DFT results

We ran GFN1-xTB (tight binding) on 6H-SiC (starting from the P63mc structure) and found that its relative energy vs. the P3m1 polymorph is -2.83 meV/atom.